{"formula": "NiSiF6·6H2O", "sg": "R-3", "measured": "refractive index 1.391 (single crystal, at 589 nm, in the basal plane), refractive index 1.407 (trigonal, at 589 nm, along c)", "xc": "r²SCAN+U+rVV10 shifted to the HSE06 gap", "refractive index at 589 nm (across c)": 1.43, "refractive index at 589 nm (along c)": 1.44}
{"formula": "CuLaPBr", "sg": "R-3m, rhombohedral", "xc": "r²SCAN+rVV10 shifted to the HSE06 gap", "refractive index at 589 nm (across c)": 3.77, "refractive index at 589 nm (along c)": 3.70}
{"formula": "Al2GeS4", "sg": "C2/m, monoclinic", "xc": "r²SCAN shifted to the HSE06 gap", "refractive index at 589 nm (at 11° from c)": 3.06, "refractive index at 589 nm (along b)": 3.48, "refractive index at 589 nm (at 12° from a)": 3.85}
{"formula": "RhScO3", "sg": "P2_1/c, monoclinic", "xc": "r²SCAN shifted to the HSE06 gap", "refractive index at 589 nm (along b)": 2.70, "refractive index at 589 nm (at 21° from a)": 2.75, "refractive index at 589 nm (at 64° from c)": 2.79}
{"formula": "Nb6YKF18", "sg": "R3, rhombohedral", "xc": "r²SCAN shifted to the HSE06 gap", "refractive index at 589 nm (across c)": 3.23, "refractive index at 589 nm (along c)": 3.57}
{"formula": "K2Cd2OSe2", "sg": "C2/m", "xc": "r²SCAN+rVV10 shifted to the HSE06 gap", "refractive index at 589 nm (at 23° from a)": 2.28, "refractive index at 589 nm (at 54° from c)": 2.32, "refractive index at 589 nm (along b)": 2.42}
{"formula": "Mn8O13F3", "sg": "Pm, monoclinic", "xc": "r²SCAN+U shifted to the HSE06 gap", "refractive index at 589 nm (at 38° from a)": 1.76, "refractive index at 589 nm (along b)": 2.60, "refractive index at 589 nm (at 42° from c)": 2.82}
{"formula": "TaScS4", "sg": "C2/m, monoclinic", "xc": "r²SCAN+rVV10 shifted to the HSE06 gap", "refractive index at 589 nm (at 58° from a)": 3.42, "refractive index at 589 nm (along b)": 4.55, "refractive index at 589 nm (at 30° from c)": 4.49}
{"formula": "PaIn2BaBr8", "sg": "P2/m, monoclinic", "xc": "r²SCAN+rVV10 shifted to the HSE06 gap", "refractive index at 589 nm (at 26° from c)": 1.89, "refractive index at 589 nm (along b)": 1.97, "refractive index at 589 nm (at 42° from a)": 2.02}
{"formula": "K3NpO4(OH)2·2H2O", "sg": "P2_1/c, monoclinic", "xc": "r²SCAN shifted to the HSE06 gap", "refractive index at 589 nm (at 43° from c)": 1.61, "refractive index at 589 nm (along b)": 1.74, "refractive index at 589 nm (at 14° from a)": 1.78}
{"formula": "CsHIBr", "sg": "Pm, monoclinic", "xc": "r²SCAN+rVV10 shifted to the HSE06 gap", "refractive index at 589 nm (at 36° from a)": 1.63, "refractive index at 589 nm (along b)": 1.65, "refractive index at 589 nm (at 46° from c)": 2.01}
{"formula": "SnNb2O6", "sg": "R3m", "xc": "r²SCAN shifted to the HSE06 gap", "refractive index at 589 nm (across c)": 2.37, "refractive index at 589 nm (along c)": 2.44}
{"formula": "Li2CaPbBr6", "sg": "R3", "xc": "r²SCAN shifted to the HSE06 gap + SOC", "refractive index at 589 nm (across c)": 2.07, "refractive index at 589 nm (along c)": 2.02}
{"formula": "HgHfS2", "sg": "R3m", "xc": "r²SCAN+rVV10 shifted to the HSE06 gap", "refractive index at 589 nm (across c)": 3.46, "refractive index at 589 nm (along c)": 2.89}
{"formula": "Sr3B2S6", "sg": "C2/c, monoclinic", "xc": "r²SCAN shifted to the HSE06 gap", "refractive index at 589 nm (at 41° from a)": 2.02, "refractive index at 589 nm (at 29° from c)": 2.22, "refractive index at 589 nm (along b)": 2.22}
{"formula": "C4H12Cl4N2Pt", "sg": "Cmce, orthorhombic", "xc": "r²SCAN+rVV10 shifted to the HSE06 gap", "refractive index at 589 nm (along a)": 1.84, "refractive index at 589 nm (along b)": 1.69, "refractive index at 589 nm (along c)": 1.83}